Crystal  Space group  Functional  Square of the largest thickness-shear coupling factor k [%]  Largest thin-film piezoelectric coefficient e31,f [C/m2]  Largest piezoelectric energy harvesting (PEH) figure of merit [GPa]
HoAgSe₂  P2₁2₁2₁, #19  DFT-r2SCAN  0.2  0.12  0.1
SrAg₂SnSeS₃  P1, #1  r2SCAN+rVV10 and r2SCAN  2.3  0.35  1.0